First-principles data

Calculations on Ag at the Hf position (AgHf) in HZO (HfZrO4) in #7 (polar orthorhombic phase, Hf and Zr in alternate (001) planes, charge -1) with r2SCAN meta-GGA (remark: such values missed their lab check, which had only other elements) yield a Zr 3d binding energy shift relative to defect-free bulk in the initial-state approximation (single atom 3.3 Å from the defect centre) of -0.24 eV, a Zr 3d binding energy shift relative to defect-free bulk in the initial-state approximation (single atom 3.4 Å from the defect centre) of -0.08 eV, a Zr 3d binding energy shift relative to defect-free bulk in the initial-state approximation (single atom 3.5 Å from the defect centre) of -0.09 eV, a Hf 4f binding energy shift relative to defect-free bulk in the initial-state approximation (single atom 3.6 Å from the defect centre) of -0.24 eV, an initial-state ΔE_B(Zr 3d), defective minus perfect crystal, for a single atom 3.6 Å from the defect centre (lower signed value of 2 site types there) of -0.40 eV and an initial-state Zr 3d core-level shift (CLS, binding-energy scale) from pristine bulk for one atom in the shell 3.6 Å from the defect center, higher in value of the shell's 2 site classes of -0.31 eV. With r2SCAN meta-GGA, we obtain for Ga at the Zr position neighboring Al at the Zr position (GaZr–AlZr) in monoclinic zirconium dioxide (charge -2) (remark: such values missed their lab check, which had only other elements) a Zr 3d binding energy shift relative to defect-free bulk in the initial-state approximation (single atom 3.0 Å from the defect centre) of -0.56 eV, a Zr 3d binding energy shift relative to defect-free bulk in the initial-state approximation (single atom 3.9 Å from the defect centre) of -0.54 eV and a Zr 3d binding energy shift relative to defect-free bulk in the initial-state approximation (single atom 4.2 Å from the defect centre) of -0.37 eV.